Computed values

HISS + one-dimensional multiphonon theory with HSE06 coupling run on HfO2 (space group Pca21), W on Hf's site, net spin 3 μB at charge -1 and 2 μB at charge -2 (remark: one charge is never the lowest (negative U); from an extrapolated curve; such values missed their lab check badly, and real capture can be far faster) finished: direct non-radiative multiphonon capture cross-section for electrons at room temperature, defect initially in charge state -1 = 2.6e-17 cm²
r2SCAN+rVV10 run on Q³ α-cristobalite SiO2(101) surface (4.9 SiOH nm⁻²), band of the rock of CH2 bonded to C and N (mixed with the C-C stretch of CH2 bonded to C and N; the 3rd highest in wavenumber of 4 such; one mode per cell) at the reacting site after the step O-H* + SiMe3(NC4H8) → O-SiMe2(NC4H8)* + CH4, in-plane cell area of 1.6 nm² (remark: not checked against measurements; the product may have lower forms) finished: per-cell infrared absorption intensity for light polarized normal to the surface = 1.3 km/mol